Task: estimate the r2SCAN molecular dynamics result for the recoil ejection of Pd from the surface of bare Pd(111) (kick along the outward normal to the Pd atom, which has 9 Pd-Pd bonds to the surface and is outermost, 0.79 nm² cell at 0 K, one trajectory after a recoil of 5.729 eV).
Answer: force pulling the Pd back (at 16.53 fs) 1.14 eV/Å, force pulling the Pd back (at 34.39 fs) 1.48 eV/Å, force pulling the Pd back (at 50.47 fs) 1.84 eV/Å, force pulling the Pd back (at 72.13 fs) 1.93 eV/Å, force pulling the Pd back (at 97.93 fs) 1.59 eV/Å and force pulling the Pd back (at 124.03 fs) 1.14 eV/Å